[DFT (r2SCAN)] phosphorus substituted for silicon at the (101) twin boundary in C54-structured TiSi₂, substituted atom: Si, distance to boundary plane: 2.0 Å, area per solute: 0.80 nm², axis convention: a < b < c (remark: not checked against measurements): impurity segregation energy with respect to a substitutional lattice site in bulk TiSi₂ (negative if bound) = 0.20 eV